Simulation summary

When a Si dangling bond (backed by two Si and one Ge) with Sb in place of the Si near the interface of SiO2 on Si0.5Ge0.5(001) strained to Si (0.8 Å into the Si0.5Ge0.5 from interface 2) is calculated with DFT (r2SCAN) (remark: one site in one model; not checked against measurements), the passivation reaction energy (negative if exothermic) exchanging atoms with rhombohedral Sb and Si (Fermi level at mid-gap of Si0.5Ge0.5) is -1.03 eV.